Computed values

At the SCAN+rVV10 level, Re substituting for Mn in Rb2NaMnO4 (P21/m) (1 in 4) shows a total spin moment m$_s$ of the cell of 6 Bohr magnetons and a max. atomic spin moment m$_s$ of 1.635 Bohr magnetons. According to HSE06 hybrid DFT, Sr$_{\mathrm{Ca}}$ (next to 7 Se) in CaAsSe$_3$ (P1) (25% Sr) has a calculated maximum bandgap in the neighbourhood of the Fermi energy of 1.907 eV and a calculated energy gap between occupied and unoccupied states of 1.907 eV. According to DFT (PBEsol), CaAuBi(110) surface (F$\bar{4}$3m) (19.4 Å film) has a calculated E$_{gap}$ of 0.00 eV. At the DFT-LDA level, Ni$_4$CuSe$_8$(001) surface (F$\bar{4}$3m) (14.8 Å film) shows a work function φ of 5.34 eV. At the r2SCAN meta-GGA level, Ca$_5$AuZn$_4$(110) surface (P4/mmm) (10.2 Å film) shows a N(E) within ~0.2 eV of E$_F$ of 0.799 states/eV per atom. According to r2SCAN meta-GGA, La$_4$Y$_4$SnGe$_3$O$_2$ (Amm2) has a formation energy from the elements of -1.60 eV/atom. According to HSE06+D3(BJ), Nb$_6$Si$_3$S$_3$Te$_2$Se (P31m) (remark: doubtful: it includes the strain energy of another functional's geometry) has an E$_{mix}$ (ref. Nb$_2$SiSTe and Nb$_2$SiSSe, both P3m1) of 1.453 meV/atom. According to HSE06 hybrid DFT, Sr$_2$PdNiAs$_4$(010) surface (Amm2) (11.1 Å film) has a calculated E$_{gap}$ of 0.00 eV. According to SOGGA11, Zn$_{\mathrm{Pt}}$ in fluorite-type platinum dialuminide (25% Zn) has a N(E) within ~0.4 eV of E$_F$ of 0.355 states/eV per atom. At the BEEF-vdW level, Eu$_3$GaO$_6$ (Cmc2$_1$) shows a max. atomic spin moment m$_s$ of 6.070 Bohr magnetons. At the DFT (PBEsol) level, half-Heusler ScNiBi(110) surface (8.7 Å film) shows an ionization potential (IP) of 3.80 eV. At the DFT (PBEsol) level, Hf substituting for Ti in TiV5W2 (I4/mmm) (1 in 4) shows a substitution energy E$_{sub}$ of 0.63 eV. At the r2SCAN meta-GGA level, Sc$_3$AsTe$_3$ (P2$_1$/m) shows a N(E) within ~0.4 eV of E$_F$ of 0.162 states/eV per atom. At the HISS level, the (001) surface of Y3Sc2 (C2/c) (12.4 Å film) shows a N(E) within ~0.2 eV of E$_F$ of 1.432 states/eV per atom. At the HISS+SOC level, Cs$_2$AgAuCl$_6$(100) surface (I4/mmm) (7.2 Å film) shows a calculated lowest direct band-gap energy E$_{dir}$ of 3.149 eV. According to HSE06 hybrid DFT, BaCuSi (P$\bar{6}$m2) has a N(E) within ~0.4 eV of E$_F$ of 0.581 states/eV per atom. According to HSE06 hybrid DFT, In$_2$PAs(11$\bar{2}$0) surface (P$\bar{6}$m2) (7.7 Å film) has a calculated E$_{gap}$ of 0.00 eV. According to r2SCAN+rVV10, a neutral Cu vacancy (next to 10 Cu and 2 Ni) in Ni2Cu7 (P-31m) (27-atom cell, Ni-rich) has a ΔE$_f$ of 1.37 eV. According to DFT (PBEsol), K$_2$TeBr$_4$I$_2$(001) surface (C2/m) (6.4 Å film) has a surface energy σ of 0.06 J/m^2. At the AM05 level, TiVO$_4$(001) surface (C2/m) (6.2 Å film) shows a work function φ of 5.07 eV. According to r2SCAN meta-GGA, neutral F$_{\mathrm{i}}$ in Cu$_6$CrO$_8$ (Fm$\bar{3}$m) (30-atom cell, from the pure elements) (remark: doubtful: it includes the strain energy of another functional's geometry) has a ΔE$_f$ of -3.29 eV. At the vdW-DF2 level, LaAu$_{10}$Ag$_2$ (P$\bar{1}$) shows a N(E) within ~0.4 eV of E$_F$ of 0.304 states/eV per atom. At the r2SCAN meta-GGA level, neutral V$_{\mathrm{Ta}}$ in Ta$_4$WRu$_3$ (I4/mmm) (32-atom cell, from the pure elements) shows a ΔE$_f$ of 1.87 eV. At the r2SCAN meta-GGA level, a neutral Ga vacancy (site 3 of 3) in Y2IrPd3Ga4 (P-4m2) (30-atom cell) shows a N(E) within ~0.4 eV of E$_F$ of 0.506 states/eV per atom. According to HSE06 hybrid DFT, Fe substituting for Cr in CrN (I4/m) (1 in 12) (remark: doubtful: the cells may differ in a second way, such as a distortion that only some of them made, so their differences needn't come from the stated change) has a substitution energy E$_{sub}$ of 1.10 eV. At the rVV10 level, Te$_{\mathrm{S}}$ (site 2 of 8) in MoVSn$_2$S$_8$ (P3m1) (1 in 32) (remark: doubtful: the average over energy may be far from the value at the Fermi level itself, and can even change the other way) shows a near-E$_F$ spin polarization of -5.70 %. At the r2SCAN meta-GGA level, MgLa$_2$Al(110) surface (P4/mmm) (10.7 Å film) (remark: doubtful: the cells may differ in a second way, such as a distortion that only some of them made, so their differences needn't come from the stated change) shows a work function φ of 2.95 eV. At the DFT (PBEsol) level, Bi$_{\mathrm{Hg}}$ in tiemannite (mercury selenide) (1 in 16) shows a substitution energy E$_{sub}$ of 0.66 eV. At the PBE0 level, neutral Se$_{\mathrm{i}}$ in Ga$_6$Se$_5$S (P3m1) (36-atom cell) shows a calculated maximum bandgap in the neighbourhood of the Fermi energy of 2.516 eV and a calculated energy gap between occupied and unoccupied states of 2.516 eV. According to DFT (PBEsol), MnFeNiGa (F$\bar{4}$3m) has a c$_{12}$ of 183.0 GPa, a c$_{44}$ of 148.1 GPa, a max. atomic spin moment m$_s$ of 2.722 Bohr magnetons, a VRH Poisson's ratio of 0.316, a longitudinal sound speed in the polycrystalline material of 6.111 km/s and a polycrystalline shear wave velocity of 3.168 km/s. At the r2SCAN meta-GGA level, indium phosphate (I4$_1$/amd) shows a lattice parameter a of 6.689 Å and a c of 5.903 Å. At the HSE06 hybrid DFT level, the (010) surface of RbGaP (C2/m) (9.9 Å film) shows an average nearest-neighbor distance of 2.648 Å, a z$_{max}$ − z$_{min}$ of the slab's atomic positions of 9.125 Å and a shortest nearest-neighbor distance of 2.277 Å.